Calculated properties

| Formula | Space group | System | Theory | Remark | Result |
|---|---|---|---|---|---|
| Sc2CuGa2 | Amm2, orthorhombic | - | DFT-r2SCAN | - | DOS within ~0.2 eV of EF 0.637 states/eV per atom |
| LiNi5 | P-62m, hexagonal | - | DFT (LDA) | - | DOS within ~0.2 eV of EF 1.486 states/eV per atom; spin polarization near the Fermi level -71.33 %; largest on-site spin moment 0.585 μ_B |
| NbRuCoTi | F-43m, cubic | - | AM05+SOC | not the ground state | DOS within ~0.2 eV of EF 0.816 states/eV per atom; largest on-site spin moment 1.214 μ_B; largest orbital moment magnitude on any atom 0.058 μ_B |
| A15 Mo3Si | Pm-3n | - | WC | doubtful | DOS within ~0.2 eV of EF 0.501 states/eV per atom |
| Zr2Zn3Al3 | Pmmm, orthorhombic | +1.5% (100) biaxial strain | DFT-PBEsol | - | DOS within ~0.2 eV of EF 0.301 states/eV per atom; energy relative to the unstrained structure 4.816 meV per atom; half-trace of the in-plane stress tensor (compression negative) 3.196 GPa |
| Li3Ge | Fm-3m, cubic | - | DFT (LDA) | - | DOS within ~0.2 eV of EF 0.310 states/eV per atom; mean carrier speed at the Fermi energy 7.895 10⁵ m/s |
| CoAu3In4 | P-3m1, trigonal | - | DFT-r2SCAN | - | DOS within ~0.2 eV of EF 0.500 states/eV per atom |
| Sn | R-3m, rhombohedral | - | DFT-HSE06 | - | DOS within ~0.2 eV of EF 0.501 states/eV per atom; mean carrier speed at the Fermi energy 13.30 10⁵ m/s |
| Ti3NbCoAl5 | P4mm, tetragonal | uniaxial strain ε = -1% along [001] | DFT-r2SCAN | - | DOS within ~0.2 eV of EF 0.690 states/eV per atom |
| Bi2Te3 | C2/m | at 2 GPa | DFT (LDA) | - | DOS within ~0.2 eV of EF 0.087 states/eV per atom |
| In3Ga2AsSb4 | R3m | - | DFT-PBEsol | - | DOS within ~0.2 eV of EF 0.042 states/eV per atom |
| MgRuCuZn | Pmmm | +1.2% biaxial strain in the (001) plane | DFT-HSE06 | - | DOS within ~0.2 eV of EF 0.249 states/eV per atom; mean carrier speed at the Fermi energy 7.336 10⁵ m/s |